crystal, space group, theory, result
Sr4Pd3Pt, "Pmm2, no. 25", r2SCAN, elastic constant (C44) 29.1 GPa; elastic constant (C55) 22.2 GPa; elastic constant (C66) 25.4 GPa
HfTi3C2, "P-3m1, no. 164", r2SCAN, interband ε2 (0.5 eV) 44; interband ε2 (0.75 eV) 34; interband ε2 (1 eV) 27; interband ε2 (1.25 eV) 16; interband ε2 (1.5 eV) 14; interband ε2 (2 eV) 10
SrBiSe2F, P4/nmm, r²SCAN+rVV10, "electrons per atom (filled shells, Bi 6s) 1.9; band centre from the valence band top (filled shells, Bi 6s) -10.35 eV; electrons per atom (filled shells, Bi 6p) 2.1; band centre from the valence band top (filled shells, Bi 6p) -3.12 eV; electrons per atom (filled shells, Se 4p) 4.8; band centre from the valence band top (filled shells, Se 4p) -1.70 eV"
Sc2ZrN2, "R-3m, no. 166", r2SCAN, mean Bader charge (Sc) 1.13 e; mean Bader charge (Zr) 1.93 e; mean Bader charge (N) -2.01 e
TmRh2Si2, "I4/mmm, no. 139", r2SCAN, permittivity at 633 nm (ε1) -3.0; permittivity at 633 nm (ε2) 18
Ba3In2Sn3, "Cmcm, no. 63", r2SCAN, states at Fermi level with spin-orbit coupling 0.23 per eV per atom
HfRu2IrB, P4/mmm, r2SCAN, absorption of a small sphere in water (400 to 700 nm) 5.4 μm²/μm³; absorption of a small sphere in water (700 to 1350 nm) 5.1 μm²/μm³
RbNaPtH6, P312, r2SCAN, hole mass (in the ab plane) 1.5 m_e; hole mass (along c) 4.2 m_e
Ni2InAl, P4/mmm, r2SCAN, resistivity times mean free path along worst axis 10.1 ×10⁻¹⁶ Ω m²
HfGeF6, Fm-3m, r2SCAN, shear modulus 17.7 GPa; Young's modulus 48.7 GPa; Poisson ratio 0.38; density 3.98 g/cm³; hydrostatic bulk modulus 65.0 GPa; universal anisotropy index 8.5
CoInF6, "P-1, no. 2", r²SCAN+U, bulk modulus 29 GPa
C11H19N4O4P, "P-1, no. 2", r²SCAN+rVV10, mean Bader basin volume (C) 9.2 Å³; mean Bader basin volume (H) 5.3 Å³; mean Bader basin volume (P) 2.8 Å³; mean Bader basin volume (O) 17.7 Å³; mean Bader basin volume (N) 12.9 Å³
MgPd3, Fm-3m, r2SCAN, absorption of a small sphere in water (400 to 700 nm) 18 μm²/μm³; absorption of a small sphere in water (700 to 1350 nm) 5.0 μm²/μm³
Ba4Nb2O9, "P6_3/m, no. 176", r²SCAN shifted to the HSE06 gap, refractive index at 589 nm (across c) 2.01; refractive index at 589 nm (along c) 1.93
LaThN2, "R-3m, no. 166", r2SCAN, permittivity at 633 nm (ε1) 0.13; permittivity at 633 nm (ε2) 0.78
RhPdSb4, "P2_1/c, no. 14", r2SCAN, mean interband ε2 from 800 to 2500 nm 27
SrAgZn, P-6m2, r2SCAN, permittivity at 633 nm (ε1) -11; permittivity at 633 nm (ε2) 9.9
Zn11AlSn, "C2/m, no. 12", r2SCAN, interband ε2 (0.5 eV) 235; interband ε2 (0.75 eV) 165; interband ε2 (1 eV) 128; interband ε2 (1.25 eV) 89; interband ε2 (1.5 eV) 55; interband ε2 (2 eV) 26
Ti3Nb2Ir, Cmmm, r2SCAN, nearest neighbours (Ti–Ir) 2.67 Å; nearest neighbours (Ti–Nb) 2.69 Å
Ca5AgGa2, I4/mcm, r2SCAN, bulk modulus 31 GPa
Li4AlIrO6, "C2, no. 5", r2SCAN, magnetisation 0.23 T; spin polarisation at Fermi level -100 %
BiRuO4, "Pc, no. 7", r2SCAN, "electrons per atom (filled shells, O 2p) 4.9; band centre from the valence band top (filled shells, O 2p) -3.72 eV"
K2TiI2Br4, "C2/m, no. 12", r²SCAN+rVV10, electron effective mass 2.80 m_e
C9H5ClFNO2S, P21/c, r²SCAN+rVV10, field gradient Vzz (F) 28.0 ×10²¹ V/m²; field gradient's asymmetry (F) 0.17
CsK2BiCl6, "C2/c, no. 15", r²SCAN+rVV10 shifted to the HSE06 gap, refractive index at long wavelengths 1.80; electronic permittivity 3.24; refractive index at 589 nm 1.85; birefringence at long wavelengths 0.020; birefringence at 589 nm 0.021; Abbe number 25
C26H26Br2N4O2, "P-1, no. 2", r²SCAN+rVV10 shifted to the HSE06 gap, refractive index at long wavelengths 1.90; electronic permittivity 3.62; refractive index at 589 nm 1.80; birefringence at long wavelengths 0.677; birefringence at 589 nm 0.779; onset of direct absorption at 1 per μm 1.86 eV
SrRh2Sn, "P6_3/mmc, no. 194", r2SCAN, reflectance (450 nm) 50 %; reflectance (550 nm) 45 %; reflectance (633 nm) 51 %; reflectance (650 nm) 52 %
SrCaPtAg, F-43m, r2SCAN, states at the Fermi level 0.56 per eV per atom
BaCaAu2, "P6_3/mmc, no. 194", r2SCAN, calculated band gap 0.00 eV
Rb2TlTaS4, "I-4, no. 82", r²SCAN+rVV10, mean Bader charge (Rb) 0.84 e; mean Bader charge (Tl) 0.62 e; mean Bader charge (Ta) 2.08 e; mean Bader charge (S) -1.09 e
Mn3Cr3V2O16, P1, r²SCAN+U, bulk modulus 127 GPa
Mg2AgZn, "P4/mmm, no. 123", r2SCAN, unscreened plasma energy of free electrons 8.11 eV; lowest plasmon 10.28 eV; plasmonic quality −ε1/ε2 at 633 nm 1.9; sunlight absorbed by an opaque piece 16 %; daylight through a 10 nm film 22 %; width of hyperbolic range 0.00 eV